Calculated properties

BaAg2S2 in P-3m1, interstitial Ag; r2SCAN with HSE06 band edges; trap level Et − Ev (+/0): 1.95 eV; trap depth Ec − Et (+/0): 0.01 eV
C22H12N4 in P-1, S on N's site, site 2i at 0.39 0.5 0.82, in equilibrium with the phases into which the crystal would decompose; r2SCAN+rVV10 with HSE06 band edges (remark: further charges may be stable); defect formation enthalpy with the Fermi energy at midgap: 0.62 eV
sinoite (N2OSi2), O_N defect; DFT-HSE06 (remark: some electrons of O_N(-3) may be the host's own); trap level Et − Ev (−/3−): 6.20 eV; trap depth Ec − Et (−/3−): 0.41 eV
I2O11S2 in P2_1/c, V_O defect, Wyckoff position 4e at (0.08, 0.67, 0.68); DFT-HSE06 (remark: further charges may be stable); trap level Et − Ev (2+/0): 1.45 eV; trap depth Ec − Et (2+/0): 2.88 eV
Sn6SiO8 in F-43m, (100) surface, ending in 2 O over Sn and, on the other side, ending in 2 O over 4 Sn; DFT-r2SCAN; average surface energy: 0.72 J/m²; energy of occupied surface states above the valence band maximum: 0.48 eV; offset of the empty surface band minimum below the bulk CBM: 0.71 eV; half the trace of the mean surface stress tensor (tensile positive): 0.4 N/m
ZrO2 in Pca21, B on O's site, site 4a at 0.23 0.96 0.75; r2SCAN with HSE06 band edges (remark: further charges may be stable); emission linewidth at 300 K for hole capture by the +1 charge state: 0.60 eV
In6WO12 in R-3, C on O's site, site 18f at 0.02 0.18 0.88; r2SCAN with HSE06 band edges (remark: further charges may be stable); N_unpaired (q = +4): 0.00; N_unpaired (q = +3): 1
ZrNiAl-type AlPdY, neutral V_Pd defect, 2d (1/3, 2/3, z) with z = 0.5, Pd-rich chemical potentials; DFT-r2SCAN; unrelaxed defect formation energy: 2.39 eV